Simulation summary

Within isotropic Eliashberg theory in r²SCAN, ZrVC₂ (space group R3̄m, rhombohedral) is found to have a Tc (iso. Eliashberg, r2SCAN, incl. any SOC correction) of 11.7 K.

Sc₃MgRh₂ (space group P4/mmm, tetragonal) was studied in isotropic Eliashberg theory in r²SCAN, where its Tc (iso. Eliashberg, r2SCAN, incl. any SOC correction) equals 0.0 K.